Calculated properties

With HSEsol+SOC, we obtain for the (100) surface of MgHfZn [P4/nmm] (4.8 Å film) (remark: doubtful: it includes the strain energy of another functional's geometry) a surface energy of 1.51 J/m2.

Calculations on SnGeSe<sub>2</sub>S<sub>2</sub> [P1] with B3PW91 yield a calculated band gap of 2.85 eV.

In experiments on BaTa2O6 (orthorhombic), the band gap is 4.1 eV. With HISS+SOC, we obtain for barium metatantalate [C2/m] a calculated band gap of 6.39 eV.

Calculations on Hf<sub>3</sub>In [P6<sub>3</sub>/mmc] with LDA yield a formation energy of -0.20 eV/atom.

With rev-vdW-DF2, we obtain for the (110) facet of MgPt<sub>8</sub> [I4/mmm] (17.6 Å film) a work function of 5.76 eV.

Calculations on BiAsSe3 [R3m] with vdW-DF-C09 yield a volume of 25.8 Å³/atom.

With r2SCAN+SOC, we obtain for Ag9PdCu6 [R3m] (middle pair) (remark: doubtful: it includes the strain energy of another functional's geometry) an interaction energy of the pair (negative for attraction) of -0.012 eV.

With HSE06, we obtain for a neutral copper vacancy defect (next to 3 Al and 9 Cu) in Ag<sub>3</sub>Cu<sub>2</sub>Al<sub>3</sub> [P3m1] (32-atom cell) a density of states within about 0.4 eV of the Fermi level of 0.250 states/eV per atom.

Calculations on ZrNb<sub>2</sub>Te<sub>6</sub> [C2/m] with LDA yield a density of states within about 0.2 eV of the Fermi level of 0.547 states/eV per atom.

Calculations on the (001) facet of trirutile WV<sub>2</sub>O<sub>6</sub> (17.2 Å film) with BEEF-vdW (remark: doubtful: it includes the strain energy of another functional's geometry) yield a surface energy of 1.30 J/m2.

With vdW-DF-C09, we obtain for La<sub>2</sub>SiGe [P2<sub>1</sub>/m] a calculated band gap of 0.00 eV.

With r2SCAN+rVV10, we obtain for the (110) facet of ZrCoNiZn [F-43m] (4.2 Å film) a work function of 3.79 eV.

With HSE06, we obtain for Li<sub>2</sub>NiCu<sub>9</sub> [P-3m1] a volume of 11.9 Å³/atom.

With HSE06, we obtain for a neutral nickel vacancy defect in Ni<sub>3</sub>Ga<sub>7</sub> [Im-3m] (40-atom cell, Ga-rich) (remark: doubtful: it includes the strain energy of another functional's geometry) a formation energy of 0.36 eV.

Calculations on the (100) surface of PtNi2Cu5 [I4/mmm] (3.6 Å film) with LDA yield a density of states within about 0.2 eV of the Fermi level of 1.228 states/eV per atom, a spin polarisation near the Fermi level of -57.67 % and a largest spin moment on one atom of 0.465 μB.

With WC, we obtain for IrPdPtAgO<sub>6</sub> [R3] a calculated band gap of 0.00 eV.